Computed values

When hexagonal tungsten carbide [P-6m2] (+1% biaxial strain in the (0001) plane, other dimensions held) is calculated with GGA-PBEsol, the DOS within ~0.2 eV of E<sub>F</sub> is 0.152 states/eV per atom, the ⟨v<sub>F</sub>⟩ is 5.229 10⁵ m/s, the energy difference ΔE with respect to the unstrained lattice is 5.610 meV/atom and the avg. in-plane stress (+ = tension) is 9.363 GPa.